crystal  symmetry  method  result
Pd2PtZn2  Cmmm  r2SCAN meta-GGA  energy of formation -0.45 eV per atom
FrSr2IO6  R3  r2SCAN meta-GGA  hole mass (in the ab plane) 11 m_e; hole mass (along c) 39 m_e